ordered Cs0.5K0.5Sn2Cl5 (I422) | PET-OMAD-S (machine-learned potential) (remark: doubtful: the cell and its end members may not have kept one structure) | ΔE_mix vs. I4/mcm KSn2Cl5 and I4/mcm CsSn2Cl5: 1.599 meV atom⁻¹